{"compound": "amorphous oxide of In and Zn in the atomic ratio 1:2", "system": "O atom (neighbours Zn at 1.92 Å (which has 4 O), Zn at 1.99 Å (4 O), Zn at 2.11 Å (4 O), In at 2.12 Å (4 O); 2.94 Å from the defect) at an O vacancy (charge +1; the missing O was bonded to 1 In and 3 Zn; nearest metals In at 2.2 Å, Zn at 2.4 Å, Zn at 2.5 Å, Zn at 2.6 Å and Zn at 3.3 Å)", "method": "DFT-r2SCAN", "remark": "a learned potential made the glass; the structure isn't a minimum in HSE06; it may ionize in a larger cell; this form is never the stable one in HSE06", "local s spin magnetization inside the PAW sphere [electrons]": 0.007, "p spin population ρ_p inside the atom's PAW sphere [electrons]": 0.074}
{"compound": "isolated neutral Te–W atom pair", "system": "lowest electronic state found, head-on collision, by centre-of-mass energy", "method": "scalar-relativistic CCSD(T)", "remark": "not checked against measurements; lacks spin-orbit coupling, which matters here", "r_min at 10 eV [Å]": 1.747, "r_min at 30 eV [Å]": 1.545, "r_min at 100 eV [Å]": 1.260}
{"compound": "gaseous ReI5", "system": "name: rhenium pentaiodide", "method": "r²SCAN-D4//ωB97X-D3(BJ)", "remark": "not checked against measurements", "adiabatic electron affinity (EA_a) [eV]": 3.56}
{"compound": "In-Ga-Zn oxide (amorphous, 1:2:1 metal atomic ratio)", "system": "O atom (bonded to 2 In, 1 Ga and 1 Zn; 3.61 Å from the defect) at an O vacancy holding one H (charge -1; as H on metal; the missing O was bonded to 2 In and 1 Ga; nearest metals Ga at 1.6 Å, In at 1.9 Å, In at 2.3 Å, In at 3.2 Å and Zn at 3.3 Å)", "method": "LAK on r²SCAN geometries", "remark": "such values missed their lab check; a learned potential made the glass; metals trap two of the electrons, and in HSE06 such forms are almost never as stable as charge +1", "electric quadrupole coupling constant C_Q of the O-17 nucleus [MHz]": 1.43}
{"compound": "gas-phase ligand-exchange reaction RuCl2(CO)3 + BH3 → RuHCl(CO)3 + BH2Cl", "method": "transition-state theory with Eckart tunneling on r²SCAN-D4//ωB97X-D3(BJ)", "remark": "not checked against measurements; in ωB97M-V at 300 °C it's limited by collisions, so only an upper bound; overstated, as the saddle lies below the reactants", "log10 of the bimolecular rate constant in cm³/(molecule·s) at 100 °C (high-pressure limit)": -9.2, "log10 of the bimolecular rate constant in cm³/(molecule·s) at 200 °C (high-pressure limit)": -9.2, "log10 of the bimolecular rate constant in cm³/(molecule·s) at 300 °C (high-pressure limit)": -9.1, "log10 of the bimolecular rate constant in cm³/(molecule·s) at 400 °C (high-pressure limit)": -9.1}
{"compound": "2H-MoS2 (space group P63/mmc) doped with 2.3×10²¹ cm⁻³ rhenium occupying 12.5% of the molybdenum sites", "system": "bulk layered crystal, periodic array of neutral dopants, at the undoped r2SCAN+rVV10 lattice, no spin-orbit coupling", "method": "LAK on r²SCAN+rVV10 geometries", "remark": "not checked against measurements", "ΔE_VBM (doped minus undoped, host cores aligned) [eV]": -0.093, "VBM spectral weight [%]": 96, "projection of the VBM state onto Re [%]": 5.6, "valence-band-edge spin splitting ΔE_v (minority − majority) [eV]": 0.112, "shift of the conduction band minimum on doping, referenced to the host atomic cores [eV]": -0.108, "remaining spectral weight at the bottom of the conduction band [%]": 94}
{"compound": "copper", "space_group": "Fm-3m, cubic", "system": "brittle cleavage along a (111) sheet of Re solutes occupying Cu lattice sites, 4.52 Re per nm² or 1 per 4 primitive cells of the plane, neutral cell, cut between atomic planes 2.06 Å apart", "method": "DFT-r2SCAN", "remark": "this method missed its lab check", "relaxed ΔW_sep per Re atom (bulk-to-surface E_seg, negative if embrittling) [eV]": 0.39, "change in relaxed work of separation ΔW_sep/W_sep,0 relative to the pure crystal [%]": 9.0}
{"compound": "electrode reaction [VO(OH)(H2O)4]⁺ + H⁺ + e⁻ ⇄ [V(OH)2(H2O)4]⁺ in aqueous media", "method": "PBE0-D3(BJ)/SMD//B3LYP-D4 with no outer waters", "remark": "the same calculation in ωB97M-V/SMD missed its lab check; the method's mean absolute error on like measurements is 0.38 V", "standard reduction potential E° versus the standard hydrogen electrode [V]": 0.52}
{"compound": "gaseous WF5(NHtBu)", "system": "name: (tert-butylamido)pentafluorotungsten", "method": "binary-encounter-Bethe (BEB) theory on Hartree-Fock orbitals with an ωB97M-V threshold", "remark": "not checked against measurements; Hartree-Fock's electronic state may differ from DFT's", "electron-impact total ionization cross section (TICS) at 12 eV [Å²]": 0.158, "electron-impact total ionization cross section (TICS) at 15 eV [Å²]": 0.620, "electron-impact total ionization cross section (TICS) at 20 eV [Å²]": 3.19, "electron-impact total ionization cross section (TICS) at 30 eV [Å²]": 9.35, "electron-impact total ionization cross section (TICS) at 50 eV [Å²]": 15.8, "electron-impact total ionization cross section (TICS) at 70 eV [Å²]": 18.2}
{"compound": "electron-induced dipolar dissociation of gaseous MoHF into H⁻ and MoF⁺", "method": "ωB97M-V//ωB97X-D3(BJ)", "remark": "not checked against measurements", "0 K thermochemical threshold energy [eV]": 9.69}
{"compound": "amorphous InGaZnO4 (cooled at 3 K/ps)", "system": "Zn atom (bonded to 4 O; 2.46 Å from the defect) at interstitial H (charge -1; as a hydroxyl; nearest metals Zn at 2.3 Å, Zn at 2.5 Å, In at 2.6 Å, In at 2.6 Å and Ga at 3.0 Å)", "method": "HSE06 on r²SCAN geometries", "remark": "such values missed their lab check; a learned potential made the glass; it may ionize in a larger cell; metals trap two of the electrons, and in HSE06 such forms are almost never as stable as charge +1", "electric quadrupole interaction constant C_Q(⁶⁷Zn) [MHz]": -23.6}
{"compound": "the reaction Zn(C2H5)F* → ZnF* + C2H5* on Mo(110)", "method": "r²SCAN+rVV10//rev-vdW-DF2", "remark": "the same calculation in rev-vdW-DF2 missed its lab check", "forward activation barrier from the adsorbed reactant [eV]": 0.10, "E_TS − E(gas-phase reactant) [eV]": -2.10}
{"compound": "parallel bilayer of MoSe2 on WSe2 in AbA AbA stacking", "system": "sites lettered from the bottom, anions in capitals, strained to a common lattice", "method": "rev-vdW-DF2", "remark": "not checked against measurements; sensitive to the choice of valence shells", "energy relative to AbA BcB stacking [meV per unit cell]": 75.24, "d_int (distance between the layers' facing atomic planes) [Å]": 3.792}
{"compound": "an N dangling bond (backed by two Si) with added H near the interface of Si4O5N2 on Si(001)", "system": "4.5 Å into the amorphous Si4O5N2 from interface 2", "method": "DFT-HSE06", "remark": "one site in one model; a lower structure may be missing; not checked against measurements", "H binding energy at fixed charge state q = 0 (free-atom reference, positive = bound) [eV]": 5.03, "dissociation energy to release a free H atom with the Fermi level at the VBM of Si (positive if bound) [eV]": 4.68, "binding energy relative to an isolated H atom with the Fermi level at Si midgap (positive = bound) [eV]": 4.12, "E_b vs. free H atom (E_F = E_C of Si, positive if bound) [eV]": 3.56}
{"compound": "a free-standing (110) film of 8 cation layers cut from monoclinic (P21/c) Hf0.5Zr0.5O2", "system": "Hf and Zr in alternate planes, at -1.5% biaxial strain, bare", "method": "LDA on r²SCAN+rVV10 geometries", "remark": "not checked against measurements", "E_surf (mean of both faces, relative to the equally strained crystal) [J m⁻²]": 1.7, "E_rel (ref. bulk m-phase, P21/c, at zero strain) [meV per cation]": 491.5, "bulk energy change from the unstrained monoclinic (P21/c) phase to the parent crystal at the slab's strain [meV per cation]": -1.1, "unsigned vacuum potential jump ΔV_vac between opposite faces [eV]": 0.03}
{"compound": "clean (111) surface of iridium", "system": "Ru atom (in O3Ru; bonded to 3 O, and to Ir of the surface) of reacted RuO4 (split into O3Ru (on Ir) and O (on Ir)), coverage 0.98 per nm²", "method": "RPBE ΔSCF on r²SCAN+rVV10 geometries", "remark": "its lab check passed, but had no case like this; its calibration, in a metal, may not carry over; other products may be lower; less sure for a transition metal in a compound", "ruthenium 3d5/2 electron binding energy below the Fermi level after calibration against a single experimental peak [eV]": 281.73}